Simulation summary

crystal; space group; case; method; computed largest eigenvalue gap in the neighborhood of the Fermi level [eV]; computed HOMO-LUMO gap [eV]
InAlSb2; Pm; neutral interstitial Al, 48-atom cell; HSE06; 1.008; 0.000